Within PBE0-D3(BJ)/SMD//B3LYP-D4, the aqueous cleavage of the Si-O bond of Si(OH)3-OB(OH)3⁻ (a cluster model of borosilicate glass) by HO2⁻ (keeping its O-O bond) (3 further explicit waters, etchant at 1 mol/L, associative path) (remark: this method missed its lab check; the change with temperature is unreliable; continuum solvation is poor at so high a charge) is found to have a log10(k_Eyring/s⁻¹) per bond at 80 °C with 1 mol/L etchant of 1.8.
the aqueous cleavage of the Si-C bond of SiF3-C2H5 (a cluster model of a low-k film, as made or after a plasma) by water (3 further explicit waters, in pure water, associative path) was studied in DLPNO-CCSD(T)/CBS//B3LYP-D4 plus ωB97M-V/SMD solvation (remark: this method missed its lab check), where its overall free-energy barrier ΔG‡ (25 °C, largest climb from the reactants or any earlier minimum) equals 161.7 kJ mol⁻¹ and its log₁₀(k_TST/s⁻¹) per bond (pure H₂O, 25 °C) equals -15.5.
SiH2CH3 adsorbed on Si-terminated tetragonal MoSi2(112) precovered with 1.8 C6H6 per nm² (1.65 nm² cell) was studied in r2SCAN+rVV10//rev-vdW-DF2 (remark: the same calculation in rev-vdW-DF2 missed its lab check on clean surfaces), where its E_f [CH₄(g)/SiH₄(g)/H₂(g) reference] equals -0.45 eV.
the gas-phase dissociative electron attachment e⁻ + As(NH2)(OtBu)2 → As(OtBu)2⁻ + NH2 was studied in ωB97M-V//ωB97X-D3(BJ) (remark: not checked against measurements), where its thermodynamic energy threshold E_thr at 0 K equals 2.06 eV.
I on Se's site in orthorhombic Sb2Se3 (Pnma) (on the 4c site with 3 Sb neighbours at a mean 2.76 Å) was studied in HSE06 (remark: a lower state may be missing; this method missed its lab check), where its highest stable charge state equals 1 e and its lower end of the stable charge-state range equals -1 e.
Within TASK, V_Si near the interface of SiO₂ on the polar faces of 4H-SiC, model 3 (Si face ((0001)) of 4H-SiC in contact with SiO₂, interface 1, 0.6 Å in on the 4H-SiC side, 3 C + 1 O neighbours bonded) (remark: one site in one model; a metastable level in HSE06; the defect moves or rebonds away from this site; includes a wider rearrangement of the stack; the same calculation in HSE06 missed its lab check) is found to have a thermodynamic transition level ε(0/-1) relative to the 4H-SiC valence band maximum of 1.80 eV.
Within r2SCAN, iron substituting for carbon in tantalum carbide (Ta₂C) (P-3m1) (chemical potentials bounded by the elemental phases or spontaneous vacancy formation, competing compounds not considered) (remark: not checked against measurements) is found to have a Fe impurity formation energy in the Ta-rich limit, referenced to bulk Fe of 4.91 eV and a Fe impurity formation energy in the C-rich limit, referenced to bulk Fe of 7.10 eV.
IrCl₃ + CH₃CH₂I → Ir(C₂H₅)Cl₃I (gas phase, oxidative addition) was studied in PW6B95-D3(BJ)//ωB97X-D3(BJ) (remark: the same calculation in ωB97M-V missed its lab check on transition metals' reaction enthalpies; strong spin-orbit coupling is left out; the path may end in a higher isomer of the product), where its ΔH_rxn at 298 K equals -90.1 kJ mol⁻¹.
An O atom (bonded to 2 Ga and 1 Zn; 3.30 Å from the defect) at an O vacancy with one H 4.2 Å away (charge -1; as H on metal; the missing O was bonded to 2 In, 1 Ga and 1 Zn; the metals nearest to the vacant site are In at 1.6 Å, In at 2.0 Å, Zn at 2.2 Å, Ga at 3.3 Å and Ga at 3.4 Å) in amorphous InGaZnO4 was studied in r2SCAN (remark: not checked against measurements; a learned potential made the glass; metals trap two of the electrons, and in HSE06 such forms are almost never as stable as charge +1; without the cell's charged background, about 0.2 eV higher per unit of positive charge; with the core hole its sign may differ), where its ΔEB(O 1s, initial state) with respect to the pristine-film O average equals 0.18 eV and its initial-state O 1s core-level binding energy shift relative to the same atom in the defect-free structure equals 0.11 eV.
The recoil ejection of Co from the surface of uncovered Co(0001) substrate (initial kinetic energy 8.514 eV on the highest Co atom (Co-Co bonds to the surface: 9), velocity 50° from the outward normal at a random open azimuth, 0.63 nm² cell, 0 K, one trajectory) was studied in r2SCAN molecular dynamics, where its atomic-sphere magnetic moment of the Co at t = 117.78 fs equals 2.51 μB, its atomic-sphere magnetic moment of the Co at t = 148.63 fs equals 2.53 μB and its atomic-sphere magnetic moment of the Co at t = 194.07 fs equals 2.50 μB.
the conversion of [TiO(OH)₄]²⁻ and C₆H₆O₃ to [TiO(C₆H₅O₃)(OH)₃]²⁻ and H₂O in the aqueous phase (ligand, in any protonation state: maltolate) was studied in ωB97M-V/SMD//B3LYP-D4 with no outer waters (remark: not checked against measurements, and ωB97M-V/SMD's mean absolute error on binding constants is 9.3 log units), where its logarithmic equilibrium constant log K at 25 °C equals 5.1 and its standard Gibbs free energy of reaction at 25 °C equals -29.2 kJ mol⁻¹.
Titanium substituting for hafnium in ferroelectric orthorhombic HfO₂ (charge +1, spin 1/2, about C1 symmetry, nucleus: O with 3 Hf at 2.02 to 2.19 Å, 5.06 Å from the atom with the most spin) was studied in r2SCAN on HSE06 geometries (remark: a lower, rearranged state exists; the electron may be partly the host's own), where its e²qQ/h for ¹⁷O equals 1.70 MHz and its spin density integrated over the atom's Voronoi cell equals 0.022 electrons.